{"compound": "N on O's site near the interface of amorphous Al2O3 on amorphous InGa3Zn2O8", "system": "6.3 Å into the amorphous InGa3Zn2O8 from interface 1, at a site bonded to 1 Ga + 2 In + 1 Zn", "method": "HSE06", "remark": "one site in one model; a metastable level; the glass itself may hold the carrier; this method missed its lab check", "transition level above valence band of amorphous InGa3Zn2O8 (0/-1) [eV]": 1.99, "transition level below conduction band of amorphous InGa3Zn2O8 (0/-1) [eV]": 0.87, "transition level above valence band of amorphous Al2O3 (0/-1) [eV]": 1.77, "transition level below conduction band of amorphous Al2O3 (0/-1) [eV]": 3.67}
{"compound": "C_O + H near the interface of amorphous HfO2 on amorphous InGa3Zn2O8", "system": "6.8 Å into the amorphous InGa3Zn2O8 from interface 2", "method": "r²SCAN", "remark": "one site in one model; one charge is only metastable; includes a wider rearrangement of the stack; an unsure charge correction; the same calculation in HSE06 missed its lab check", "transition level above valence band of amorphous InGa3Zn2O8 (+3/+2) [eV]": 2.94}